Computed values

Q: What does DFT (r2SCAN) give for double perovskite strontium aluminum tantalate (ε_biax = +3% in the (110) plane)?
A: The V/N is 12 Å³/atom.

Q: What does PET-MAD-S 1.6 (machine-learned potential) give for Fr1 I2 K1 (R-3m, no. 166)?
A: The V/N is 54 Å³/atom.

Task: estimate the rVV10 result for Sn2Zn2S2TeSe (Pm).
Answer: V/N 27 Å³/atom

Task: estimate the hybrid DFT (HSE06) result for Ga3AlNSb3 (Pmm2).
Answer: V/N 24 Å³/atom